Simulation summary

compound  case  theory  remark  isotropic hyperfine coupling constant of ¹⁷⁷Hf [MHz]  axial part (A∥ − A_iso)/2 of the ¹⁷⁷Hf hyperfine tensor [MHz]
baddeleyite-type HfO2  La substituting for Hf adjacent to an interstitial Cu atom, charge -1, spin 1/2, about C1 symmetry, nucleus: Hf with 7 O at 2.08 to 2.25 Å and 1 Cu at 2.59 Å, 2.59 Å from the atom with the most spin  HSE06  hardly checked against measurements for such a metal; this charge is never the stable one; the orbital term is left out, and may be large; the isotropic part lacks core polarization  16.9  6.39